Calculated properties

Au₂CrO₂ (P3̄m1); PBEsol+U; spin polarisation near the Fermi level: 80.93 %; largest on-site spin moment: 2.813 Bohr magnetons
ZnCdSb₄ (Pc); LDA; longitudinal sound velocity vl (polycrystalline): 3.553 km/s; polycrystalline transverse sound velocity: 1.897 km/s; Debye temperature from elastic constants: 198.8 K
InGeTe₂ (R3̄m), under biaxial strain of +3% in the (0001) plane; BEEF-vdW (remark: without LO-TO splitting); highest-frequency Γ mode without LO–TO splitting: 125 1/cm
CaSc₂O₄ (calcium scandate) (Fd3̄m); r2SCAN (remark: without LO-TO splitting); highest-frequency Γ mode without LO–TO splitting: 637 1/cm